Calculated properties

hexagonal GaN, Mg_Ga–Mn_Ga pair, global-minimum configuration found for each charge state by r2SCAN meta-GGA (remark: not checked against measurements) -> relaxation volume (charge 0) 2.1 Å³, slope of the formation energy with tensile biaxial strain in the (001) plane (charge 0) -90 meV/%, slope of the formation energy with tensile strain under uniaxial stress along [100] (charge 0, minimum over orientations) -68 meV/%, slope of the formation energy with tensile strain under uniaxial stress along [100] (charge 0, maximum over orientations) -12 meV/%
rutile SnO₂ (P4₂/mnm), Ga_Sn–In_Sn pair, global-minimum configuration found for each charge state by DD-r²SCAN (remark: the pair may not be bound; not checked against measurements) -> relaxation volume (charge -2, Fermi level at the valence band top) 1.1 Å³, relaxation volume (charge -2, Fermi level at the conduction band bottom) -16.1 Å³, slope of the formation energy with tensile biaxial strain in the (001) plane (charge -2, Fermi level at the valence band top) -39 meV/%, slope of the formation energy with tensile strain under uniaxial stress along [100] (charge -2, Fermi level at the valence band top) -8 meV/%
alpha-Al2O3 (R-3c), Ga on Al's site next to N on O's site, in its lowest form at each charge by r2SCAN meta-GGA (remark: not checked against measurements) -> relaxation volume (charge 0) 5.1 Å³
4H-SiC, B_Si–Sc_Si pair, global-minimum configuration found for each charge state by DD-r²SCAN (remark: not checked against measurements) -> relaxation volume (charge 0) -0.1 Å³, slope of the formation energy with tensile biaxial strain in the (001) plane (charge 0) 19 meV/%, slope of the formation energy with tensile strain under uniaxial stress along [100] (charge 0, minimum over orientations) -103 meV/%, slope of the formation energy with tensile strain under uniaxial stress along [100] (charge 0, maximum over orientations) 135 meV/%
monoclinic HfO₂ (P2₁/c), S_O–V_O pair, global-minimum configuration found for each charge state by HSE06 hybrid DFT (remark: not checked against measurements) -> relaxation volume (charge +1, Fermi level at the valence band top) 2.8 Å³, relaxation volume (charge +1, Fermi level at the conduction band bottom) 2.9 Å³
alpha-quartz SiO₂, Sn_Si–Zr_Si pair, global-minimum configuration found for each charge state by r2SCAN meta-GGA (remark: not checked against measurements) -> relaxation volume (charge +1, Fermi level at the valence band top) 14.4 Å³, relaxation volume (charge +1, Fermi level at the conduction band bottom) 29.3 Å³